{"formula": "rhombohedral ordered Nb₃In₀.₅Ga₀.₅", "sg": "R-3", "xc": "r2SCAN", "unscreened plasma energy of free electrons [eV]": 3.74, "lowest plasmon [eV]": 19.19, "plasmonic quality −ε1/ε2 at 633 nm": 0.09, "sunlight absorbed by an opaque piece [%]": 37, "daylight through a 10 nm film [%]": 19, "width of hyperbolic range [eV]": 0.00}